Calculated properties

Calculations on Nd2CoMnO6(010) surface in P2_1/c (O termination above O and Nd) with r2SCAN+U (remark: 4f moments left out) yield a sphere-integrated magnetic moment of the topmost cobalt atoms of 2.46 μB and a sphere-integrated magnetic moment of the topmost manganese atoms of 2.67 μB.
With DFT (r2SCAN), we obtain for Ti4CrC5(0001) surface in R-3m (a half-occupied layer of Cr termination above C) a sphere-integrated magnetic moment of the topmost chromium atoms of 1.42 μB.
Calculations on the (107) surface of Ni2Pd5 in I4/mmm (ending in NiPd2 over Pd) with DFT (r2SCAN) yield a sphere-integrated magnetic moment of the topmost nickel atoms of 1.11 μB and a sphere-integrated magnetic moment of the topmost palladium atoms of 0.30 μB.
Calculations on Co2C(101) surface in Pnnm (Co termination above C) with DFT (r2SCAN) yield a sphere-integrated magnetic moment of the topmost cobalt atoms of 1.51 μB.
Calculations on EuSn(001) surface in Cmcm (a half-occupied layer of EuSn termination above EuSn) with DFT (r2SCAN) yield a sphere-integrated magnetic moment of the topmost europium atoms of 6.92 μB.
With DFT (r2SCAN), we obtain for the (10-14) surface of AgIrF6 in R-3 (ending in F over F) a sphere-integrated magnetic moment of the topmost iridium atoms of 0.86 μB.
With DFT (r2SCAN), we obtain for the (100) surface of Mn2GeS4 in Pnma (ending in Mn over 2 S) a sphere-integrated magnetic moment of the topmost manganese atoms of 4.00 μB.
With DFT (r2SCAN), we obtain for the (010) surface of U2W3Si4 in P21/c (ending in UW over Si) a sphere-integrated magnetic moment of the topmost uranium atoms of 2.49 μB.
With DFT (r2SCAN), we obtain for UPb(101) surface in I4_1/amd (U termination above Pb) a sphere-integrated magnetic moment of the topmost uranium atoms of 2.38 μB.
With r2SCAN+rVV10, we obtain for the (01-1) surface of C14H18Cu2N2O14 in P-1 (ending in H (out of HO) over HO, 2 H, 2 H, O (out of HO) and H) a sphere-integrated magnetic moment of the topmost copper atoms of 0.68 μB.
Calculations on La2Fe2I(10-13) surface in P6_3/mmc (LaFe termination above LaFe and I) with r2SCAN+rVV10 yield a sphere-integrated magnetic moment of the topmost iron atoms of 2.69 μB.
With r2SCAN+rVV10, we obtain for KGdGeS4(10-4) surface in P2_1 (K (out of K2Gd2) termination above S, a half-occupied layer of K2Gd2, Ge, 3 S, S, 3 S, Ge, KGd2 (out of K2Gd2) and Ge) a sphere-integrated magnetic moment of the topmost gadolinium atoms of 6.95 μB.
Calculations on CuHPO4(10-11) surface in R-3 (Cu termination above HO4) with DFT (r2SCAN) yield a sphere-integrated magnetic moment of the topmost copper atoms of 0.64 μB.
Calculations on NiPtIrO6(10-12) surface in P-31c (a half-occupied layer of O termination above 2 O, a half-occupied layer of O and PtIr) with DFT (r2SCAN) yield a sphere-integrated magnetic moment of the topmost iridium atoms of 0.46 μB and a sphere-integrated magnetic moment of the topmost nickel atoms of 1.46 μB.
With DFT (r2SCAN), we obtain for LaMnN2(100) surface in Pmmn (LaMnN2 termination above LaMnN2) a sphere-integrated magnetic moment of the topmost manganese atoms of 2.99 μB.
With r2SCAN+U+rVV10, we obtain for FeNF2(401) surface in C2/m (F termination above Fe) a sphere-integrated magnetic moment of the topmost iron atoms of 3.41 μB.
With DFT (r2SCAN), we obtain for the (010) surface of Gd3Ir in Pnma (ending in Gd over GdIr) a sphere-integrated magnetic moment of the topmost gadolinium atoms of 7.27 μB.
With DFT (r2SCAN), we obtain for the (11-20) surface of Gd6MoO12 in R-3 (ending in Gd over O) a sphere-integrated magnetic moment of the topmost gadolinium atoms of 6.74 μB.
With DFT (r2SCAN), we obtain for ThCo2Sn2(100) surface in P4/nmm (ThCo2Sn2 termination above ThCo2Sn2) a sphere-integrated magnetic moment of the topmost cobalt atoms of 1.65 μB.
With DFT (r2SCAN), we obtain for WMnIr6(201) surface in P4/mmm (WMnIr6 termination above WMnIr6) a sphere-integrated magnetic moment of the topmost manganese atoms of 4.02 μB.
Calculations on the (111) surface of Ba2SmOsO6 in Fm-3m (ending in half a plane of Sm over Ba) with DFT (r2SCAN) (remark: The ionisation energy lies outside the usual range, so it may be wrong; 4f moments left out) yield a sphere-integrated magnetic moment of the topmost osmium atoms of 1.22 μB.
With DFT (r2SCAN), we obtain for the (001) surface of B19 TiPd in Pmma (ending in Ti over Pd) a sphere-integrated magnetic moment of the topmost titanium atoms of 0.60 μB.
Calculations on CrMnAl(110) surface in I4mm (CrMnAl termination above CrMnAl) with DFT (r2SCAN) yield a sphere-integrated magnetic moment of the topmost manganese atoms of 3.63 μB and a sphere-integrated magnetic moment of the topmost chromium atoms of 3.21 μB.
With DFT (r2SCAN), we obtain for CeMgTl(10-10) surface in P-62m (Ce termination above Tl) a sphere-integrated magnetic moment of the topmost cerium atoms of 1.28 μB.